Within optB86b-vdW on r2SCAN geometries, dissolved Ta in HfN in Fm-3m (rich limits set by the pure elements or spontaneous vacancies, ignoring other compounds) (remark: the same calculation in r2SCAN missed its lab check) is found to have an equilibrium activation energy of diffusion by Hf vacancies, from its most stable site (Hf-rich) of 6.25 eV and an equilibrium activation energy of diffusion by Hf vacancies, from its most stable site (N-rich) of 4.59 eV.

Within r2SCAN meta-GGA, dissolved Cu in HfC in Fm-3m (rich limits set by the pure elements or spontaneous vacancies, ignoring other compounds) (remark: this method missed its lab check; this route is in doubt) is found to have an equilibrium activation energy of diffusion by Hf vacancies, from its most stable site (Hf-rich) of 14.63 eV and an equilibrium activation energy of diffusion by Hf vacancies, from its most stable site (C-rich) of 10.29 eV.